Computed values

CaZrSiGeO7 in P1, -0.8% biaxial strain in the (001) plane
functional: HSE
calculated direct gap E_g,dir: 6.550 eV
elastic strain energy: 1.318 meV atom⁻¹
half-trace of the in-plane stress tensor (compression negative): -1.818 GPa